{"compound": "Ba2BiZnS5", "space_group": "No. 36", "method": "r2SCAN+rVV10", "resistivity times mean free path along worst axis [×10⁻¹⁶ Ω m²]": 68.5}
{"compound": "La2MgRh3Si4", "space_group": "No. 115", "method": "r2SCAN", "resistivity times mean free path along worst axis [×10⁻¹⁶ Ω m²]": 35.0}
{"compound": "ordered SrPd2Sn0.5Ge1.5", "space_group": "No. 115", "method": "r2SCAN", "resistivity times mean free path along worst axis [×10⁻¹⁶ Ω m²]": 44.8}
{"compound": "Ca3CuAl3Si2", "space_group": "No. 189", "method": "r2SCAN", "resistivity times mean free path along worst axis [×10⁻¹⁶ Ω m²]": 42.9}
{"compound": "Ru5Al6Ge", "space_group": "No. 71", "method": "r2SCAN", "resistivity times mean free path along worst axis [×10⁻¹⁶ Ω m²]": 27.9}
{"compound": "La3Ru2Cu4", "space_group": "C2/m", "method": "r2SCAN", "resistivity times mean free path along worst axis [×10⁻¹⁶ Ω m²]": 37.2}
{"compound": "Pd5InBi", "space_group": "No. 123", "method": "r2SCAN", "resistivity times mean free path along worst axis [×10⁻¹⁶ Ω m²]": 32.8}
{"compound": "La2ZnGa", "space_group": "No. 123", "method": "r2SCAN", "resistivity times mean free path along worst axis [×10⁻¹⁶ Ω m²]": 18.0}
{"compound": "EuCrF5", "space_group": "No. 14", "method": "r2SCAN+U", "resistivity times mean free path along worst axis [×10⁻¹⁶ Ω m²]": 250, "spin polarisation of current [%]": 100}
{"compound": "Ti2Ga2Al", "space_group": "Cmc21", "method": "r2SCAN", "resistivity times mean free path along worst axis [×10⁻¹⁶ Ω m²]": 26.1}
{"compound": "WRh6Sn", "space_group": "No. 123", "method": "r2SCAN", "resistivity times mean free path along worst axis [×10⁻¹⁶ Ω m²]": 15.3}
{"compound": "Sr2Cu3AlGe4", "space_group": "P-4m2", "method": "r2SCAN", "resistivity times mean free path along worst axis [×10⁻¹⁶ Ω m²]": 47.7}